With DFT (PBEsol), we obtain for the silver indium fluoride AgIn2F7 (space group R-3m, rhombohedral) (-2.25% strain applied along the [0001] axis) a strain energy of 2.430 meV atom⁻¹ and a uniaxial stress (+ tensile, − compressive) of -2.544 GPa.
With mBJ, we obtain for the barium calcium hafnium oxide BaCaHf2O6 (space group Amm2, orthorhombic) (remark: doubtful) a hole conductivity effective mass (directional harmonic mean) of 1.971 m_e.
With MS2, we obtain for the magnesium manganese selenide Mg2MnSe3 (space group Imm2, orthorhombic) (remark: doubtful: it includes the strain energy of another functional's geometry) an E_f of -1.08 eV/atom.
Calculations on the cobalt nitride Co2N (space group P42/mnm, tetragonal) with SCAN yield an electronic DOS in a window of about ±0.2 eV centered on the Fermi energy of 0.789 states/eV per atom.
With SevenNet-l3i5 (machine-learned potential), we obtain for YAl2GaN4 (space group Cmmm) a lowest ω_opt(Γ) (< 0 if imaginary) of -122.7 1/cm.
Calculations on Ta3WTi2C6 (space group P-3m1) with vdW-DF3-opt1 yield a volume of 10.6 Å3/atom.
With r2SCAN meta-GGA, we obtain for Fe4CoPd2Ni (space group I4/mmm) a volume of 12.6 Å3/atom.
Calculations on the iron gallium silicide Fe4Ga5Si3 (space group C2, monoclinic) with DFT (PBEsol) yield a volume of 14.8 Å3/atom.
Calculations on the V-Cr-Rh-Ga compound V3Cr3RhGa (space group R3, rhombohedral) with PET-OMat-S (machine-learned potential) yield a volume of 12.9 Å3/atom.
Calculations on the magnesium zinc oxide Mg2ZnO3 (space group P21/m, monoclinic) with rev-vdW-DF2 (remark: doubtful: it relaxed to a cell whose proportions differ from the given one's by over 8%) yield a volume of 11.3 Å3/atom.
With r2SCAN meta-GGA, we obtain for the Co-Cu compound CoCu7 (space group P-6m2, hexagonal) an electronic DOS in a window of about ±0.2 eV centered on the Fermi energy of 0.561 states/eV per atom, a spin polarization around the Fermi energy of -46.08 % and a highest spin magnetic moment among all atomic sites of 1.895 Bohr magnetons.
With DFT (PBEsol), we obtain for Sn2CdBi2 (space group I4/mmm) a volume of 29.3 Å3/atom.
Calculations on the lanthanum bismuth copper oxide LaBiCu2O4 (space group P-3m1, trigonal) (at the lattice parameters of LaYCu2O4) with GAM yield a bulk modulus B of 116 GPa.
With MS0, we obtain for the lead aluminum niobium oxide Pb2AlNbO6 (space group Fm-3m, cubic) an E_f of -2.26 eV/atom.
With TM, we obtain for C6H18BGaO (space group P21/c, monoclinic) (pressure: 2 GPa) an electron band mass of 0.98 m_e.
With r2SCAN meta-GGA, we obtain for PbSrTeO6 (space group P312, trigonal) an elastic stiffness coefficient c13 of 50.84 GPa, an elastic stiffness coefficient c33 of 92.86 GPa, an elastic stiffness coefficient c44 of 39.33 GPa, a ν_VRH of 0.302, an aggregate compressional wave velocity VP of 4.825 km/s and a S-wave velocity of the polycrystalline material of 2.568 km/s.
With SCAN, we obtain for SrAg6Si2 (space group P4/mmm) (remark: doubtful: it includes the strain energy of another functional's geometry) an E_f of -0.16 eV/atom.
With MS-PBEl, we obtain for the Ti-In compound Ti5In (space group Cmmm, orthorhombic) a computed bandgap energy of 0.00 eV.
Calculations on CsY2TlTe4 (space group P-6m2) (-1.2% biaxial strain in the (0001) plane) with HSE06 hybrid DFT yield a computed lowest direct bandgap of 2.490 eV, a hole conductivity effective mass (directional harmonic mean) of 0.574 m_e, a strain energy of 1.990 meV atom⁻¹ and a mean in-plane stress σ∥ (positive = tensile) of -0.703 GPa.
With DFT (PBEsol), we obtain for TiHfLaKO6 (space group F-43m, cubic) a computed lowest direct bandgap of 2.402 eV.
With HSE06+D3(BJ), we obtain for LaBiH2I4 (space group C2/m) a computed lowest direct bandgap of 2.558 eV and a hole conductivity effective mass (directional harmonic mean) of 0.888 m_e.
Calculations on elpasolite BiAgCs2Br6 (biaxially strained by -1.2% in the (001) plane) with DFT-LDA yield a hole conductivity effective mass (directional harmonic mean) of 0.295 m_e, a strain energy of 2.330 meV atom⁻¹ and a mean in-plane stress σ∥ (positive = tensile) of -0.959 GPa.
Calculations on the Pd-Ni-In-Bi compound PdNiIn2Bi (space group P3m1, trigonal) ((10-10) biaxial strain, ε∥ = +2.25%, ε⊥ = 0) with PET-OMat-S (machine-learned potential) yield a strain energy of 9.733 meV atom⁻¹ and a mean in-plane stress σ∥ (positive = tensile) of 3.046 GPa.
With r2SCAN+D3(BJ), we obtain for C16H11BrO (space group P1, triclinic) an E_f of -0.10 eV/atom.